Computed values

* Mg2Si (111) (Fm-3m) with a TiAlN2 (001) (P4/mmm) [rock salt (100)] overlayer: r2SCAN+rVV10 minimum interfacial distance 2.24 Å, interfacial dipole -1.09 eV
* BiOCl/ZrNI heterobilayer: r2SCAN+rVV10 interlayer binding energy per unit area 12.8 meV Å⁻², interface spacing 3.53 Å, interfacial dipole -0.0221 eV